According to HSE, C_Si-C_Si in beta-Si3N4 (charge +1, spin 1/2, about Cs symmetry, nucleus: Si with 4 N at 1.71 to 1.77 Å, 3.95 Å from the atom with the most spin, mean of 2 alike) (remark: the isotropic part lacks core polarization) has an A_iso(²⁹Si) of -3.22 MHz and an anisotropic part b of the silicon-29 hyperfine interaction (where A∥ = a + 2b) of -0.77 MHz.
According to r²SCAN on HSE06 geometries, substitutional vanadium in Si (charge 0, spin 1/2, about D2d symmetry, nucleus: Si with 3 Si at 2.35 Å and 1 V at 2.45 Å, 2.45 Å from the atom with the most spin, mean of 4 alike) (remark: the ground state is unsure; sensitive to the k-mesh; the isotropic part lacks core polarization) has an A_iso(²⁹Si) of 65.3 MHz and an anisotropic part b of the silicon-29 hyperfine interaction (where A∥ = a + 2b) of 6.75 MHz.
At the r²SCAN on HSE06 geometries level, V_Si-V_C in 4H-SiC in P63mc (4H polytype, charge 0, spin 1, on the hexagonal site of Si and the quasi-cubic site of C, about Cs symmetry, nucleus: Si with 4 C at 1.83 to 1.90 Å, 1.83 Å from the atom with the most spin) (remark: the ground state is unsure; the isotropic part lacks core polarization) shows an A_iso(²⁹Si) of 11.0 MHz and an anisotropic part b of the silicon-29 hyperfine interaction (where A∥ = a + 2b) of -0.48 MHz.
According to r²SCAN on HSE06 geometries, V_N in sinoite (Si2N2O) (charge +2, spin 1/2, about C1 symmetry, nucleus: Si with 1 O at 1.67 Å and 3 N at 1.71 to 1.72 Å, 5.17 Å from the atom with the most spin) (remark: this charge is never the stable one; the isotropic part lacks core polarization) has an A_iso(²⁹Si) of -10.6 MHz and an anisotropic part b of the silicon-29 hyperfine interaction (where A∥ = a + 2b) of -1.24 MHz.